Within a learned potential (on structures that it relaxed and DFT didn't), SrEr2O4 (Pnma) (ion: Cu, by: interstitial, directions: 1) is found to have a migration barrier for interstitial Cu along the easiest path, by a learned potential of 0.582 eV. SnGe₂O₆ (#5) (ion: Cu, by: interstitial, directions: 1) was studied in a learned potential (on structures that it relaxed and DFT didn't), where its migration barrier for interstitial Cu along the easiest path, by a learned potential equals 0.27 eV.